r²SCAN+rVV10 predicts that a shorted capacitor of wurtzite Al0.67Sc0.33N (0001) between Pt(111) electrodes (8 cation planes thick, ordered alloy with zigzag chains of the rarer cation, fcc Pt strained to fit the film, abrupt single-domain model, polarized from bottom to top, with one added H atom in the layer of cation plane 6 from the bottom, one per 55 Å², neutral cell, planes counted from the interface that the polarization points away from) (remark: not checked against measurements) has a mean cation Bader charge in cation plane 7 of 2.22 e and a mean cation Bader charge in cation plane 8 of 2.18 e.
r²SCAN+rVV10 predicts that a shorted capacitor of polar (Pca21) HfO2 (001) between Mo(110) electrodes (8 cation planes thick, bcc Mo strained to fit the film, abrupt single-domain model, polarization counted from cubic fluorite, polarized from bottom to top, with one O moved from the film's outermost layer into the electrode at the bottom interface, one per 79 Å², neutral cell, planes counted from the interface that the polarization points away from) (remark: not checked against measurements) has a mean cation Bader charge in cation plane 7 of 2.65 e and a mean cation Bader charge in cation plane 8 of 2.29 e.
r²SCAN+rVV10 gives a shorted capacitor of tetragonal (P4mm) BaTiO3 (001) between Cr(001) electrodes (16 cation planes thick, ending in TiO2 below and BaO above, bcc Cr strained to fit the film, abrupt single-domain model, polarized away from the top interface, reached by spontaneous reversal from the opposite polarity, planes counted from the interface that the polarization points away from) (remark: not checked against measurements) a mean cation Bader charge in cation plane 7 of 1.56 e, a mean cation Bader charge in cation plane 8 of 2.28 e, a mean cation Bader charge in cation plane 9 of 1.56 e, a mean cation Bader charge in cation plane 10 of 2.28 e, a mean cation Bader charge in cation plane 11 of 1.56 e and a mean cation Bader charge in cation plane 12 of 2.28 e.